First-principles data

Task: estimate the r2SCAN+rVV10 result for a cluster of 4 Ru atoms on α-cristobalite SiO2(101) with 4.9 surface Cl per nm² (energetically preferred 3D or upright adsorption geometry) (remark: may include a change of the surface itself).
Answer: shortest Ru-Ru distance within the cluster 2.28 Å, shortest distance to a surface O atom 2.29 Å, net Bader charge on the cluster 0.34 e, net Hirshfeld spin moment on the cluster 5.9 μB and adhesion energy against the free cluster frozen in this shape (positive if bound) 2.15 eV